Computed values

| Crystal | Space group | Theory | Remark | Magnetic moment per atom [μB/atom] |
|---|---|---|---|---|
| ThCd3 | Pm-3m | r2SCAN meta-GGA | - | 0.00 |
| CsAuO2 | Cmcm | r2SCAN meta-GGA | - | 0.00 |
| KHoTi2O6 | Pmc21 | DFT (PBEsol) | 4f moments left out | 0.00 |
| Sr2SF2 | P-3m1 | optB86b-vdW | - | 0.00 |
| K4TaSe4F | P-43m | r2SCAN meta-GGA | - | 0.00 |
| NaTaTe2 | P6_3/mmc | r2SCAN+rVV10 | - | 0.00 |
| Sr2I3Br | Pmc21 | r2SCAN+rVV10 | - | 0.00 |
| AlAsCl8 | F-43m | r2SCAN+D4 | - | 0.00 |
| Pd3AuH | Pm-3m | r2SCAN meta-GGA | - | 0.00 |
| AlRhO3 | C2/m | r2SCAN meta-GGA | - | 0.00 |
| ordered Ga0.5Al0.5S | C2/m | r2SCAN meta-GGA | - | 0.00 |
| AlB2-type BaGa2 | P6/mmm | r2SCAN meta-GGA | - | 0.00 |
| rock-salt ZrAs | - | r2SCAN meta-GGA | - | 0.00 |
| Cu2HgI4 | P-42m | r2SCAN meta-GGA | - | 0.00 |
| LiSn | P4/mmm | r2SCAN+rVV10 | - | 0.00 |
| ZrNi2Pt | I4/mmm | r2SCAN meta-GGA | - | 0.00 |